DFT results

NiCu₂, (010)-oriented film, ~7 Å thick by PBEsol+SOC → workfunction 4.85 eV
TaRuN [P4/nmm], neutral Ru-on-Ta antisite, 24-atom cell, from the pure elements by MS2 (remark: doubtful: it includes the strain energy of another functional's geometry) → formation energy E_f 3.97 eV